DFT results

O vacancy close to the interface between SiO2 and 4H-SiC(11-20), a-SiO2 side, 3.9 Å from interface 1, site with 2 Si nearest neighbors by r²SCAN (remark: one site in one model; one charge is only metastable; not converged with the cell's size; the same calculation in HSE06 missed its lab check) => Fermi level above the 4H-SiC VBM at which charge states +2 and 0 have equal formation energy -0.85 eV